Simulation summary

Calculations on a (201) slab of tetragonal BaMg₂F₆ (barium magnesium fluoride) (P4/mmm, no. 123) with DFT-r2SCAN yield a surface energy of 0.7 J/m^2.

Calculations on a (111) slab of orthorhombic LaGaTe₂ (lanthanum gallium telluride) (Cmcm, no. 63) with r2SCAN+rVV10 yield a surface energy of 0.6 J/m^2.

Calculations on the A15 Nb₃Sb(111) surface with DFT-r2SCAN yield a surface energy of 2.2 J/m^2.

Calculations on the (110) surface of TiRhSi (Pnma) with DFT-r2SCAN yield a surface energy of 2.4 J/m^2.

Calculations on the orthorhombic K₂TeS₂(021) surface (Cmc2₁, no. 36) with r2SCAN+rVV10 yield a surface energy of 0.3 J/m^2.

Calculations on a (001) slab of tetragonal CuZn₂GaTe₄ (copper zinc gallium telluride) (I4̄2m, no. 121) with r2SCAN+rVV10 yield a surface energy of 0.6 J/m^2.

Calculations on the (2-1-13) surface of AgTaWO6 (R3) with r2SCAN+rVV10 yield a surface energy of 1.0 J/m^2.

Calculations on the double perovskite Sr₂AlSbO₆(110) surface with r2SCAN+rVV10 yield a surface energy of 1.8 J/m^2.

Calculations on a (111) slab of monoclinic HfZr₄O (hafnium zirconium oxide) (C2/c, no. 15) with DFT-r2SCAN yield a surface energy of 1.9 J/m^2.

With DFT-r2SCAN, we obtain for a (201) slab of orthorhombic HfMnSi (hafnium manganese silicide) (Pnma, no. 62) a surface energy of 2.4 J/m^2.

Calculations on the tetragonal CdZnGe₂P₄(101) surface (I4̄, no. 82) with r2SCAN+rVV10 yield a surface energy of 0.9 J/m^2.

Calculations on a (120) slab of orthorhombic GaAlN₂ (gallium aluminum nitride) (Pna2₁, no. 33) with r2SCAN+rVV10 yield a surface energy of 2.3 J/m^2.

With DFT-r2SCAN, we obtain for a (0001) slab of hexagonal CaLa₂Cu₆ intermetallic (P6/mmm, no. 191) a surface energy of 1.1 J/m^2.

Calculations on the orthorhombic Cu₂MnSiS₄(110) surface (Pmn2₁, no. 31) with DFT-r2SCAN yield a surface energy of 0.4 J/m^2.

With DFT-r2SCAN, we obtain for a (131) slab of orthorhombic Pr₂Rh₂Cu intermetallic (Cmce, no. 64) a surface energy of 1.2 J/m^2.

With DFT-r2SCAN, we obtain for a (011) slab of orthorhombic Fe₂CoAl intermetallic (Immm, no. 71) a surface energy of 2.5 J/m^2.

With DFT-r2SCAN, we obtain for the (130) surface of Sc3Se (Cmcm) a surface energy of 1.1 J/m^2.

Calculations on the brownmillerite-type dicalcium aluminate(110) surface with DFT-r2SCAN yield a surface energy of 1.5 J/m^2.

Calculations on the (10-2) surface of Sc6CP2 (P21/c) with DFT-r2SCAN yield a surface energy of 1.4 J/m^2.

With r2SCAN+rVV10, we obtain for a (101) slab of tetragonal NiAu₃ intermetallic (P4/mmm, no. 123) a surface energy of 1.5 J/m^2.

Calculations on the (120) surface of LiB6C (Amm2) with DFT-r2SCAN yield a surface energy of 3.2 J/m^2.

With DFT-r2SCAN, we obtain for a (111) slab of tetragonal Hf₃Zr₂Si₄ (hafnium zirconium silicide) (P4₁2₁2, no. 92) a surface energy of 2.2 J/m^2.

With DFT-r2SCAN, we obtain for the (131) surface of Ti3SiO (Cmcm) a surface energy of 1.9 J/m^2.

Calculations on a (010) slab of orthorhombic NdCrB₄ (neodymium chromium boride) (Pbam, no. 55) with DFT-r2SCAN yield a surface energy of 2.5 J/m^2.